First-principles data

Crystal; Space group; Case; Functional; Remark; Result
Hf₄CuGa; P4/mcc; -; PBEsol; -; lowest zone-center optical phonon frequency (negative if imaginary) 71.05 cm⁻¹
NdAlH₆; R-3m; -; HSE06; -; highest spin moment of any atom 2.843 μB
Sr2PbO4-type cadmium stannate; -; Li atom occupying a Cd lattice site (Li_Cd), site fraction 1/8; r2SCAN+rVV10; -; energy of substitution 0.63 eV
Y₂Sb; Pnma; -; SevenNet-l3i5 (machine-learned potential); doubtful: it relaxed to a cell whose proportions differ from the given one's by over 8%; mean atomic volume 28.8 Å3/atom